FeMnNi$_{2}$ in I$\bar{4}$m2, #119, (100) face, 7.1 Å thick; PBE; vacuum work function 4.3 eV
NiAgAl2 in R-3m, (11-20) surface, 5.6 Å film; WC; surface energy per unit area 1.5 J/m2
PbSnSSe in R3m; PBE; unit-cell parameter a 4.265 Å; lattice parameter c 20.99 Å
O$_{2}$Ti, thin (101)-oriented layer, ~10 Å thick; PBEsol; computed band-gap energy 2.1 eV